Calculations on Sr2MgIn12 [P4/nbm] with r2SCAN yield a 5s orbital population per In atom (occupied states) of 1.2, an indium 5s band centre (filled states only, Fermi level at zero) of -5.47 eV, a 5p orbital population per In atom (occupied states) of 2.2 and an indium 5p band centre (filled states only, Fermi level at zero) of -2.87 eV.
With r2SCAN, we obtain for PtZnGa [P4/nmm] a 5d orbital population per Pt atom (occupied states) of 9.2, a platinum 5d band centre (filled states only, Fermi level at zero) of -3.79 eV, a 3d orbital population per Zn atom (occupied states) of 10, a zinc 3d band centre (filled states only, Fermi level at zero) of -7.25 eV, a 4s orbital population per Ga atom (occupied states) of 1.2 and a gallium 4s band centre (filled states only, Fermi level at zero) of -6.82 eV.
Calculations on ScZrTi [P-3m1] with r2SCAN yield a 3d orbital population per Sc atom (occupied states) of 1.9, a scandium 3d band centre (filled states only, Fermi level at zero) of -1.07 eV, a 4d orbital population per Zr atom (occupied states) of 3.2, a zirconium 4d band centre (filled states only, Fermi level at zero) of -1.48 eV, a 3d orbital population per Ti atom (occupied states) of 2.9 and a titanium 3d band centre (filled states only, Fermi level at zero) of -1.30 eV.
With r2SCAN, we obtain for NiRhBi2 [P-3m1] a 6p orbital population per Bi atom (occupied states) of 3.2 and a bismuth 6p band centre (filled states only, Fermi level at zero) of -3.61 eV.
Calculations on Ta2WMo2Si3 [Ibam] with r2SCAN yield a 3p orbital population per Si atom (occupied states) of 2.8 and a silicon 3p band centre (filled states only, Fermi level at zero) of -4.38 eV.
Calculations on ScRuPdGa [F-43m] with r2SCAN yield a 4s orbital population per Ga atom (occupied states) of 1.2, a gallium 4s band centre (filled states only, Fermi level at zero) of -7.30 eV, a 4p orbital population per Ga atom (occupied states) of 2.3 and a gallium 4p band centre (filled states only, Fermi level at zero) of -3.61 eV.
With r2SCAN, we obtain for Ca2InSn [Fm-3m] a 5p orbital population per Sn atom (occupied states) of 3.5 and a tin 5p band centre (filled states only, Fermi level at zero) of -2.03 eV.
With r2SCAN, we obtain for Ni4IrGa5 [P4/mmm] a 3d orbital population per Ni atom (occupied states) of 8.9, a nickel 3d band centre (filled states only, Fermi level at zero) of -2.19 eV, a 5d orbital population per Ir atom (occupied states) of 8.1, an iridium 5d band centre (filled states only, Fermi level at zero) of -3.42 eV, a 4s orbital population per Ga atom (occupied states) of 1.0 and a gallium 4s band centre (filled states only, Fermi level at zero) of -8.05 eV.
Calculations on Pd6GaSb2 [P-62m] with r2SCAN yield a 4d orbital population per Pd atom (occupied states) of 9.4, a palladium 4d band centre (filled states only, Fermi level at zero) of -3.27 eV, a 4s orbital population per Ga atom (occupied states) of 1.2, a gallium 4s band centre (filled states only, Fermi level at zero) of -7.22 eV, a 4p orbital population per Ga atom (occupied states) of 2.1 and a gallium 4p band centre (filled states only, Fermi level at zero) of -3.92 eV.
With r2SCAN, we obtain for La3Nb8O24 [C2/m] a 5d orbital population per La atom (occupied states) of 1.1, a lanthanum 5d band centre (filled states only, Fermi level at zero) of -5.56 eV, a 4f orbital population per La atom (occupied states) of 0.2, a lanthanum 4f band centre (filled states only, Fermi level at zero) of -4.39 eV, a 4d orbital population per Nb atom (occupied states) of 2.5 and a niobium 4d band centre (filled states only, Fermi level at zero) of -6.54 eV.
With r2SCAN+rVV10, we obtain for La4SiSb2 [I-42d] a 5s orbital population per Sb atom (occupied states) of 1.5, an antimony 5s band centre (filled states only, Fermi level at zero) of -9.25 eV, a 5p orbital population per Sb atom (occupied states) of 3.6 and an antimony 5p band centre (filled states only, Fermi level at zero) of -2.52 eV.
Calculations on KEuCr2O8 [C2/m] with r2SCAN yield a 3d orbital population per Cr atom (occupied states) of 3.9, a VBM-referenced center of mass of the occupied Cr 3d partial DOS of -3.79 eV, a 2p orbital population per O atom (occupied states) of 4.7 and a VBM-referenced center of mass of the occupied O 2p partial DOS of -2.19 eV.
With r2SCAN, we obtain for LaCuMg2Se4 [Cmcm] a 5d orbital population per La atom (occupied states) of 1.8, a 4f orbital population per La atom (occupied states) of 0.2, a VBM-referenced center of mass of the occupied La 4f partial DOS of -1.70 eV, a 3d orbital population per Cu atom (occupied states) of 9.8, a VBM-referenced center of mass of the occupied Cu 3d partial DOS of -1.98 eV and a 4p orbital population per Se atom (occupied states) of 5.1.
Calculations on Rb2Na2HgAs2 [R-3m] with r2SCAN+rVV10 yield a 4p orbital population per As atom (occupied states) of 4.6 and a VBM-referenced center of mass of the occupied As 4p partial DOS of -1.01 eV.
With r2SCAN, we obtain for AmCm3Zr4O14 [R-3m] a 6d orbital population per Am atom (occupied states) of 1.1, a VBM-referenced center of mass of the occupied Am 6d partial DOS of -4.49 eV, a 5f orbital population per Am atom (occupied states) of 6.3, a VBM-referenced center of mass of the occupied Am 5f partial DOS of -0.65 eV, a Cm 6d electron count per atom (filled states) of 1.1 and an occupied Cm 6d band center relative to the VBM of -4.43 eV.
Calculations on Pb3IrO7 [Cmcm] with r2SCAN yield a 2p orbital population per O atom (occupied states) of 4.8 and a VBM-referenced center of mass of the occupied O 2p partial DOS of -3.68 eV.
With r2SCAN, we obtain for Sr2InRuO6 [C2/m] a 2p orbital population per O atom (occupied states) of 5.0 and a VBM-referenced center of mass of the occupied O 2p partial DOS of -2.60 eV.
With r2SCAN, we obtain for LaRh6SiSb3 [P-6m2] a 5d orbital population per La atom (occupied states) of 2.3, a lanthanum 5d band centre (filled states only, Fermi level at zero) of -3.26 eV, a 4f orbital population per La atom (occupied states) of 0.2, a lanthanum 4f band centre (filled states only, Fermi level at zero) of -2.08 eV, a 4d orbital population per Rh atom (occupied states) of 8.4 and a rhodium 4d band centre (filled states only, Fermi level at zero) of -2.82 eV.
Calculations on Y2PtSi3 [P6/mmm] with r2SCAN yield a 4d orbital population per Y atom (occupied states) of 2.1, an yttrium 4d band centre (filled states only, Fermi level at zero) of -2.83 eV, a 5d orbital population per Pt atom (occupied states) of 9.0, a platinum 5d band centre (filled states only, Fermi level at zero) of -4.31 eV, a 3p orbital population per Si atom (occupied states) of 3.0 and a silicon 3p band centre (filled states only, Fermi level at zero) of -3.90 eV.
With r2SCAN+U, we obtain for Cr5O2(PO4)2 [P-1] a 3d orbital population per Cr atom (occupied states) of 4.4, a VBM-referenced center of mass of the occupied Cr 3d partial DOS of -1.59 eV, a 3p orbital population per P atom (occupied states) of 1.1, a VBM-referenced center of mass of the occupied P 3p partial DOS of -7.60 eV, a 2p orbital population per O atom (occupied states) of 5.1 and a VBM-referenced center of mass of the occupied O 2p partial DOS of -5.24 eV.
Calculations on CaIr2Al3 [Cmcm] with r2SCAN yield a 5d orbital population per Ir atom (occupied states) of 8.3, an iridium 5d band centre (filled states only, Fermi level at zero) of -3.09 eV, a 3p orbital population per Al atom (occupied states) of 2.3 and an aluminum 3p band centre (filled states only, Fermi level at zero) of -3.57 eV.
With r2SCAN, we obtain for TaRh4Pt2 [P1] a 5d orbital population per Ta atom (occupied states) of 3.7, a tantalum 5d band centre (filled states only, Fermi level at zero) of -3.54 eV, a 4d orbital population per Rh atom (occupied states) of 8.2, a rhodium 4d band centre (filled states only, Fermi level at zero) of -2.85 eV, a 5d orbital population per Pt atom (occupied states) of 8.8 and a platinum 5d band centre (filled states only, Fermi level at zero) of -3.98 eV.
Calculations on TiRhPt3 [C2/m] with r2SCAN yield a 3d orbital population per Ti atom (occupied states) of 2.7, a titanium 3d band centre (filled states only, Fermi level at zero) of -2.70 eV, a 4d orbital population per Rh atom (occupied states) of 8.3, a rhodium 4d band centre (filled states only, Fermi level at zero) of -2.73 eV, a 5d orbital population per Pt atom (occupied states) of 8.9 and a platinum 5d band centre (filled states only, Fermi level at zero) of -3.75 eV.
With r2SCAN+rVV10, we obtain for CdI2-type RhTe2 a 4d orbital population per Rh atom (occupied states) of 8.4, a rhodium 4d band centre (filled states only, Fermi level at zero) of -2.60 eV, a 5s orbital population per Te atom (occupied states) of 1.8, a tellurium 5s band centre (filled states only, Fermi level at zero) of -11.49 eV, a 5p orbital population per Te atom (occupied states) of 4.0 and a tellurium 5p band centre (filled states only, Fermi level at zero) of -3.25 eV.
Calculations on Rb3P [P6_3/mmc] with r2SCAN+rVV10 yield a 4p orbital population per Rb atom (occupied states) of 6.0, a VBM-referenced center of mass of the occupied Rb 4p partial DOS of -12.38 eV, a 3p orbital population per P atom (occupied states) of 4.8 and a VBM-referenced center of mass of the occupied P 3p partial DOS of -0.41 eV.
With r2SCAN, we obtain for Ti4NiRu3 [Pmmm] a 3d orbital population per Ti atom (occupied states) of 2.8, a titanium 3d band centre (filled states only, Fermi level at zero) of -2.59 eV, a 3d orbital population per Ni atom (occupied states) of 8.7, a nickel 3d band centre (filled states only, Fermi level at zero) of -2.73 eV, a 4d orbital population per Ru atom (occupied states) of 7.4 and a ruthenium 4d band centre (filled states only, Fermi level at zero) of -3.07 eV.
With r2SCAN, we obtain for FeSiB [C2/m] a 3d orbital population per Fe atom (occupied states) of 6.9, an iron 3d band centre (filled states only, Fermi level at zero) of -2.98 eV, a 3p orbital population per Si atom (occupied states) of 2.6, a silicon 3p band centre (filled states only, Fermi level at zero) of -5.60 eV, a 2p orbital population per B atom (occupied states) of 2.7 and a boron 2p band centre (filled states only, Fermi level at zero) of -5.15 eV.
With r2SCAN, we obtain for V4ZnC2As [P-6m2] a 4s orbital population per As atom (occupied states) of 1.6, an arsenic 4s band centre (filled states only, Fermi level at zero) of -12.21 eV, a 4p orbital population per As atom (occupied states) of 3.6 and an arsenic 4p band centre (filled states only, Fermi level at zero) of -4.55 eV.
With r2SCAN, we obtain for TiPdZnIn [F-43m] a 3d orbital population per Ti atom (occupied states) of 3.0, a titanium 3d band centre (filled states only, Fermi level at zero) of -2.02 eV, a 4d orbital population per Pd atom (occupied states) of 9.3, a palladium 4d band centre (filled states only, Fermi level at zero) of -3.94 eV, a 3d orbital population per Zn atom (occupied states) of 9.9 and a zinc 3d band centre (filled states only, Fermi level at zero) of -8.11 eV.
With r2SCAN, we obtain for TiZn2Al [P4/mmm] a 3d orbital population per Ti atom (occupied states) of 3.3, a titanium 3d band centre (filled states only, Fermi level at zero) of -1.45 eV, a 3d orbital population per Zn atom (occupied states) of 9.9, a zinc 3d band centre (filled states only, Fermi level at zero) of -7.43 eV, a 3p orbital population per Al atom (occupied states) of 2.9 and an aluminum 3p band centre (filled states only, Fermi level at zero) of -3.35 eV.
Calculations on Li2SrCaCl6 [R3] with r2SCAN+rVV10 yield a 3p orbital population per Cl atom (occupied states) of 5.8 and a VBM-referenced center of mass of the occupied Cl 3p partial DOS of -1.11 eV.
Calculations on Pd5Cu3 [Cmmm] with r2SCAN yield a 4d orbital population per Pd atom (occupied states) of 9.4, a palladium 4d band centre (filled states only, Fermi level at zero) of -2.62 eV, a 3d orbital population per Cu atom (occupied states) of 9.8 and a copper 3d band centre (filled states only, Fermi level at zero) of -2.14 eV.